OSG (SiCOH) with one methyl group per three Si atoms (modeled as Si30C10O55H30), reaction Si-O + NH3 → Si-NH2 + H-O of one molecule with one Si-O bond, pre-reaction complex at a representative 1.62 Å Si–O bond, attacked Si coordinated by 4 O, leaving O by 2 Si at 137° to that bond
functional: r2SCAN+rVV10
remark: the glass is a bond-switching model
partial charge of the attacked silicon from Bader analysis: 3.27 e
Bader effective charge of the departing O atom: -1.64 e
Bader charge on the N atom of the molecule: -1.19 e
atoms-in-molecules (AIM) net charge of the transferred hydrogen: 0.39 e

a-SiO2 (1 OH per 6 Si, Si36O75H6 supercell), reaction Si-O + HCl → Si-Cl + H-O of one molecule with one Si-O bond, product of attack on a representative 1.64 Å Si–O bond, attacked Si initially coordinated by 4 O, leaving O by 2 Si at 132° to that bond
functional: r2SCAN+rVV10
remark: the glass is a bond-switching model
partial charge of the attacked silicon from Bader analysis: 3.19 e
Bader effective charge of the departing O atom: -1.47 e
Bader charge on the Cl atom of the molecule: -0.75 e
atoms-in-molecules (AIM) net charge of the transferred hydrogen: 0.64 e

hydrogen-free a-SiOC containing 9 at.% carbon (Si42C10O64 cell), reaction Si-C + NH3 → Si-NH2 + H-C of one molecule with one Si-C bond, at one 1.96 Å bond picked for a low product, with the attacked Si bonded to 3 O and 1 C, and the leaving C to 4 Si at angles of 105°, 106° and 127° to the bond, with the molecule beside it, before it reacts
functional: r2SCAN+rVV10
remark: the glass is a bond-switching model; other bonds change too
partial charge of the attacked silicon from Bader analysis: 3.10 e
Bader effective charge of the departing C atom: -2.64 e
Bader charge on the N atom of the molecule: -1.31 e
atoms-in-molecules (AIM) net charge of the transferred hydrogen: 0.46 e

amorphous Si40C44H60 (SiC:H, [H] = 42 at.%), reaction Si-Si + H2O → Si-OH + H-Si of one molecule with one Si-Si bond, at one 2.41 Å bond picked as typical, with the attacked Si bonded to 3 C and 1 Si, and the leaving Si to 3 C and 1 Si at angles of 100°, 104° and 118° to the bond, with the molecule beside it, before it reacts
functional: r2SCAN+rVV10
remark: the glass is a bond-switching model
partial charge of the attacked silicon from Bader analysis: 2.09 e
Bader effective charge of the departing Si atom: 2.03 e
Bader charge on the O atom of the molecule: -1.27 e
atoms-in-molecules (AIM) net charge of the transferred hydrogen: 0.62 e

silicon-rich hydrogenated amorphous silicon nitride (SiN:H) with 13% H (modelled as Si52N56H16), reaction Si-N + HF → Si-F + H-N of one molecule with one Si-N bond, at one 1.79 Å bond picked for a low product, with the attacked Si bonded to 3 N and 1 Si, and the leaving N to 3 Si at angles of 111° and 128° to the bond, at the transition state
functional: r2SCAN+rVV10
remark: the glass is a bond-switching model; the highest of 2 saddles
partial charge of the attacked silicon from Bader analysis: 1.87 e
Bader effective charge of the departing N atom: -2.11 e
Bader charge on the F atom of the molecule: -0.81 e
atoms-in-molecules (AIM) net charge of the transferred hydrogen: 0.57 e

porous organosilicate glass (SiCOH) with a CH3:Si ratio of 2:3 (Si27C18O45H54 model), reaction Si-CH3 + NH3 → Si-NH2 + CH4 of one molecule with one Si-CH3 bond, at the saddle point for one representative bond, initial d(Si–C) = 1.83 Å, attacked Si bound to 3 O + 1 C, leaving C to 3 H + 1 Si, initial angles to the bond at C = 110°, 110°, 112°
functional: r2SCAN+rVV10
remark: the glass is a bond-switching model
partial charge of the attacked silicon from Bader analysis: 3.19 e
Bader effective charge of the departing C atom: -0.56 e
Bader charge on the N atom of the molecule: -1.50 e
atoms-in-molecules (AIM) net charge of the transferred hydrogen: 0.45 e

amorphous Si46N32C26H28 (SiCN:H, [H] = 21 at.%), reaction Si-C + HF → Si-F + H-C of one molecule with one Si-C bond, at one 1.91 Å bond picked for a low product, with the attacked Si bonded to 2 N and 2 C, and the leaving C to 1 H and 3 Si at angles of 84°, 114° and 122° to the bond, at the transition state
functional: r2SCAN+rVV10
remark: the glass is a bond-switching model
partial charge of the attacked silicon from Bader analysis: 2.97 e
Bader effective charge of the departing C atom: -1.98 e
Bader charge on the F atom of the molecule: -0.79 e
atoms-in-molecules (AIM) net charge of the transferred hydrogen: 0.52 e

Si22C22O33H66 model of organosilicate glass (SiCOH) with a methyl-to-silicon ratio of 1, reaction Si-CH3 + HF → Si-F + CH4 of one molecule with one Si-CH3 bond, initial state with the molecule next to the bond, one site chosen for a low-lying TS, bond length 1.86 Å, attacked Si neighbors: 2 O + 2 C, leaving C neighbors: 3 H + 1 Si, angles to the bond: 110°, 111°, 112°
functional: r2SCAN+rVV10
remark: the glass is a bond-switching model
partial charge of the attacked silicon from Bader analysis: 3.04 e
Bader effective charge of the departing C atom: -0.75 e
Bader charge on the F atom of the molecule: -0.81 e
atoms-in-molecules (AIM) net charge of the transferred hydrogen: 0.76 e

amorphous fluorinated silicon oxide (SiOF) with 7 at.% fluorine (simulation cell Si36F8O68), reaction Si-O + H2 → Si-H + H-O of one molecule with one Si-O bond, single representative site in the absence of the molecule, bond length 1.62 Å, bond angle 142° at O, nearest neighbors 4 O for the attacked Si and 2 Si for the leaving O
functional: r2SCAN+rVV10
remark: the glass is a bond-switching model
partial charge of the attacked silicon from Bader analysis: 3.28 e
Bader effective charge of the departing O atom: -1.63 e

amorphous Si36N22C28H54 (SiCN:H, [H] = 39 at.%), reaction Si-CH3 + H2S → Si-SH + CH4 of one molecule with one Si-CH3 bond, at one 1.87 Å bond picked for a low transition state, with the attacked Si bonded to 1 N and 3 C, and the leaving C to 3 H and 1 Si at angles of 111°, 111° and 112° to the bond, before the molecule comes
functional: r2SCAN+rVV10
remark: the glass is a bond-switching model
partial charge of the attacked silicon from Bader analysis: 2.88 e
Bader effective charge of the departing C atom: -0.70 e

SiO2 in non-crystalline form, reaction Si-O + HCl → Si-Cl + H-O of one molecule with one Si-O bond, TS for attack on Si with 4 O ligands, at one bond of length 1.63 Å selected for a low transition state, leaving O attached to 2 Si at 122° relative to the bond
functional: r2SCAN+rVV10
remark: a learned potential made the glass; the highest of 2 saddles
partial charge of the attacked silicon from Bader analysis: 3.20 e
Bader effective charge of the departing O atom: -1.55 e
Bader charge on the Cl atom of the molecule: -0.71 e
atoms-in-molecules (AIM) net charge of the transferred hydrogen: 0.66 e

amorphous SiOCN with 11% H (modelled as Si40O40N18C10H14), reaction Si-C + NH3 → Si-NH2 + H-C of one molecule with one Si-C bond, at one 1.86 Å bond picked as typical, with the attacked Si bonded to 2 O, 1 N and 1 C, and the leaving C to 2 H and 2 Si at angles of 109°, 110° and 112° to the bond, with the molecule beside it, before it reacts
functional: r2SCAN+rVV10
remark: the glass is a bond-switching model
partial charge of the attacked silicon from Bader analysis: 3.12 e
Bader effective charge of the departing C atom: -1.47 e
Bader charge on the N atom of the molecule: -1.23 e
atoms-in-molecules (AIM) net charge of the transferred hydrogen: 0.43 e

amorphous Si2N2O, reaction Si-O + H2 → Si-H + H-O of one molecule with one Si-O bond, at one 1.6 Å bond picked as typical, with the attacked Si bonded to 3 O and 1 N, and the leaving O to 2 Si at an angle of 145° to the bond, in the product
functional: r2SCAN+rVV10
remark: a learned potential made the glass; the attacked bond doesn't fully break
partial charge of the attacked silicon from Bader analysis: 3.10 e
Bader effective charge of the departing O atom: -1.53 e
net atomic charge of the molecule's attacking H from Bader analysis: -0.66 e
atoms-in-molecules (AIM) net charge of the transferred hydrogen: 0.66 e

hydrogenated amorphous silicon nitride (SiN:H) with 20% H (modelled as Si44N62H26), reaction Si-N + HBr → Si-Br + H-N of one molecule with one Si-N bond, at one 1.74 Å bond picked as typical, with the attacked Si bonded to 4 N, and the leaving N to 3 Si at angles of 116° and 126° to the bond, in the product
functional: r2SCAN+rVV10
remark: the glass is a bond-switching model; the molecule splits at another bond first
partial charge of the attacked silicon from Bader analysis: 3.03 e
Bader effective charge of the departing N atom: -2.00 e
Bader charge on the Br atom of the molecule: -0.69 e
atoms-in-molecules (AIM) net charge of the transferred hydrogen: 0.44 e

a-SiBCN (8 at.% H, Si28B24N54C8H10 supercell), reaction Si-C + HBr → Si-Br + H-C of one molecule with one Si-C bond, at one 1.77 Å bond picked for a low product, with the attacked Si bonded to 2 N and 1 C, and the leaving C to 1 B and 2 Si at angles of 110° and 117° to the bond, before the molecule comes
functional: r2SCAN+rVV10
remark: the glass is a bond-switching model
partial charge of the attacked silicon from Bader analysis: 2.78 e
Bader effective charge of the departing C atom: -2.62 e

MgSiO3 in non-crystalline form, reaction Si-O + NH3 → Si-NH2 + H-O of one molecule with one Si-O bond, single representative site in the absence of the molecule, bond length 1.63 Å, bond angle 125° at O, nearest neighbors 4 O for the attacked Si and 2 Si for the leaving O
functional: r2SCAN+rVV10
remark: a learned potential made the glass
partial charge of the attacked silicon from Bader analysis: 3.23 e
Bader effective charge of the departing O atom: -1.65 e